Crystal, Space group, Method, Remark, Energy of mixing from Sn3SSe5 and Ge3SSe5 in the P31m structure [meV/atom]
SnGe₂SSe₅, Cm, HSE06+D3(BJ), doubtful: it includes the strain energy of another functional's geometry, 15.38